With r2SCAN+D3(BJ), we obtain for Hf2SnS3Se3 (P3m1) (+3% biaxial strain in the (0001) plane) (remark: without LO-TO splitting) a highest-frequency Γ mode without LO–TO splitting of 328 cm⁻¹.

With HSE06 hybrid DFT, we obtain for trigonal HfFeS2 (P-31m) (remark: not the ground state) a formation enthalpy of -1.00 eV/atom.

With PBEsol on HSE06 bands with spin–orbit coupling, we obtain for GaAlN2 (R3m) (+1% uniaxial strain along [11-20]) (remark: doubtful: the differences between the cells may be largely numerical noise or rounding) an isotropically averaged electron mobility μe at 300 K of 1460 cm² V⁻¹ s⁻¹ and an electron mobility parallel to the applied stress at 300 K of 1555 cm² V⁻¹ s⁻¹. Measurements on Al0.5Ga0.5N (alloy, P63mc) find an electron mobility of 74 cm²/(V s) (film, 4.4e+18 carriers per cm³, n-type, Si-In co-doped).

With DFT (PBEsol), we obtain for L12 MnPt3 (Pm-3m) (+1% biaxial strain in the (111) plane) a density of states within about 0.2 eV of the Fermi energy of 0.825 states/eV per atom, a mean Fermi speed of 4.006 10⁵ m/s, a spin polarisation near the Fermi level of 28.75 %, a highest spin moment of any atom of 3.790 μB, a strain-induced change in total energy of 3.951 meV per atom and a mean biaxial stress (tension positive) of 4.207 GPa. When unstrained MnPt3 (Cu3Au type, Pm-3m) is measured, the ordered moment is 3.6 μB (for Mn, 77 K, atomically ordered).

Calculations on orthorhombic ZrRhPdAu (Pmmm) (+0.8% uniaxial strain along [010]) with r2SCAN meta-GGA yield a density of states within about 0.2 eV of the Fermi energy of 0.200 states/eV per atom, a mean Fermi speed of 3.746 10⁵ m/s, a strain-induced change in total energy of 0.595 meV per atom and a uniaxial normal stress (compression negative) of 1.453 GPa.

Calculations on orthorhombic ordered In0.2Ga0.8Sb (Imm2) with r2SCAN+rVV10 yield a computed direct band gap of 0.222 eV.

Calculations on tetragonal Ag2SeI4 (I4/m) with r2SCAN meta-GGA yield a lowest zone-centre optic mode frequency (negative when imaginary) of 32.78 cm⁻¹, an average ε∞ of 6.317 and a long-wavelength index of refraction (isotropic average) of 2.513.

With HSE06 hybrid DFT, we obtain for trigonal Ge2Sn4Se5Te (P3m1) (-1.5% biaxial strain in the (11-20) plane, other dimensions held) a computed electronic band gap of 0.34 eV.

Calculations on tetragonal AgIn2PSe2 (I-4m2) (+1% biaxial strain in the (001) plane) with optPBE-vdW (remark: without LO-TO splitting) yield a highest-frequency Γ mode without LO–TO splitting of 288 cm⁻¹.

Calculations on Cd3Te2Cl2 (I213) (on the lattice of Hg3Te2Cl2) with r2SCAN meta-GGA yield a lowest zone-centre optic mode frequency (negative when imaginary) of 24.00 cm⁻¹, an average ε∞ of 5.537, a long-wavelength index of refraction (isotropic average) of 2.353 and an optical birefringence (extraordinary minus ordinary) of 0.000.

With HSE06 hybrid DFT, we obtain for monoclinic Cs2KCo3Se6 (C2/m) (+2.4% biaxial strain in the (100) plane, other dimensions held) a lowest zone-centre optic mode frequency (negative when imaginary) of 32.60 cm⁻¹.

With OFR2, we obtain for cubic Hf2NiAg (Fm-3m) a formation enthalpy of -0.08 eV/atom.

With HSE06 hybrid DFT, we obtain for HfTi2SiO8 (Cmm2) (at 6 GPa) an a of 6.336 angstrom, a lattice parameter b of 6.398 angstrom, a cell length c of 5.893 angstrom, a density of 5.982 g/cm3, an average distance from each atom to its closest neighbor of 1.853 angstrom and a d_min(Ti–first shell) of 1.903 angstrom.

With PET-OMat-S (machine-learned potential), we obtain for tetragonal Li2CdSiSe4 (I-4) (-1.6% uniaxial strain along [100]) a lowest zone-centre optic mode frequency (negative when imaginary) of 58.26 cm⁻¹.

Calculations on ScGaN2 (C2/m) with r2SCAN meta-GGA yield an average distance from the Ga site to its 6 nearest neighbors of 2.169 angstrom.

With optB88-vdW, we obtain for tetragonal AgGa3As2Se2 (P-4m2) a V/N of 25.2 Å³ per atom.